Simulation summary

Q: What does HSE06 give for Rb2CeO3 (space group C2/m, monoclinic)?
A: The computed band gap is 4.0 eV.

Task: estimate the PET-MAD corrected by r2SCAN, by classical dynamics result for tetragonal Na3SbS4 (space group P-421c, tetragonal) (element: Na, temperature: 600, vacancies: 2).
Answer: log₁₀ D*(Na) (value or upper bound, 600 K, 2% Na vacancies, MD with a DFT-corrected MLIP) -5.43 cm²/s and log Na-ion conductivity (or upper bound) at 600 K with 2% Na vacancies -0.38 log₁₀ of S/cm

Task: estimate the G0W0 with spin-orbit coupling result for Ga2Al2GeSb2Te (space group P222, orthorhombic).
Answer: computed band gap 1.2 eV

Task: estimate the HSE06 result for Y2AuGaO5 (space group P31m, trigonal).
Answer: computed lowest direct bandgap 3.38 eV and computed E_gap with SO coupling 3.18 eV